First-principles data

We ran DFT-r2SCAN on the ruthenium niobium germanide Ru2NbGe in I4/mmm and found that its shear modulus of elasticity is 82.9 GPa, its E is 224 GPa, its Poisson ratio is 0.35, its density is 10.4 g/cm³, its bulk modulus under hydrostatic loading is 250 GPa and its A^U is 0.82.